Computed values

DFT-HSE06 run on AgCu3, (110) thin film, about 8 Å thick ({100} on the underlying cubic axes) finished: theoretical energy gap = 0.00 eV
DFT-HSE06 run on HfPtS6Sn (space group P312, no. 149), atomically thin sheet, 4 layers (remark: doubtful: the cell may not be fully relaxed) finished: theoretical energy gap = 2.27 eV
HISS run on CuScSe2(11-20) (space group P3m1, no. 156), 3.9 Å film finished: theoretical energy gap = 2.79 eV
DFT-PBEsol run on BaPdP, (11-20) film, about 8 Å thick (on the ordered crystal's own axes), with Sr for the outermost Ba finished: theoretical energy gap = 0.00 eV